1. lead calcium titanium oxide (PbCaTi2O6) (space group P4/mmm), at 1.5 GPa: PBE change in volume -0.845 %
2. intermetallic AgCu2Al (space group R3m), at 3 GPa: r2SCAN change in volume -2.100 %
3. barium lead vanadium selenide (BaPbV2Se6) (space group P-6m2), at 4 GPa: PBE change in volume -7.749 %
4. calcium cadmium phosphide (CaCd2P2) (space group P-3m1), at 6 GPa: PBEsol change in volume -7.690 %
5. Si2CGe (space group P3m1), at 2 GPa: PBEsol change in volume -1.943 %
6. Mg2AsBr (space group R3m), at 4 GPa: PBE change in volume -12.77 %
7. 3R-moly disulfide, at 4 GPa: PBE+D3(BJ) change in volume -5.967 %
8. wurtzite cadmium(II) telluride (space group P63mc), at 0.5 GPa: PBE change in volume -1.359 %
9. intermetallic FePt2Ni (space group P4/mmm), at 3 GPa: PBE change in volume -1.361 %
10. α-copper indium selenide, at 2 GPa: PBE change in volume -3.384 %
11. Si3P4 (space group P63/m), at 2 GPa: PBE change in volume -2.478 %
12. vanadium niobium nitride (VNbN2) (space group P3m1), at 3 GPa: PBE change in volume -1.327 %
13. ordered Hf0.5Ti0.5O2 (space group P-4m2), at 3 GPa: r2SCAN change in volume -1.550 %
14. ordered Cd0.5Zn0.5O (space group R3m), at 2 GPa: PBEsol change in volume -1.649 %
15. strontium aluminum zirconium oxide (SrAl2ZrO6) (space group R32), at 12 GPa: PBE change in volume -5.965 %
16. tetragonal calcium dichloride, at 6 GPa: r2SCAN change in volume -11.75 %